Calculated properties

With LAK on r2SCAN geometries, we obtain for an O atom (bonded to 1 In, 1 Ga and 1 Zn; 3.05 Å from the defect) at interstitial H (charge +1; as a hydroxyl; nearest metals Zn at 2.5 Å, In at 2.5 Å, Ga at 2.5 Å, Zn at 2.6 Å and In at 2.7 Å) in amorphous 1:3:2 indium-gallium-zinc oxide (remark: such values missed their lab check; a learned potential made the glass) a C_Q(¹⁷O) of 5.19 MHz.

With LAK on r2SCAN geometries, we obtain for an O atom (bonded to 1 In and 3 Zn; 2.90 Å from the defect) at interstitial H (charge -1; as H on metal; nearest metals Zn at 1.6 Å, Zn at 1.9 Å, In at 2.7 Å, Zn at 2.9 Å and Zn at 2.9 Å) in amorphous In-Zn oxide (In:Zn = 1:3) (remark: such values missed their lab check; a learned potential made the glass; usually not the lowest form at this charge; includes a lasting rearrangement of the glass) a C_Q(¹⁷O) of 2.42 MHz.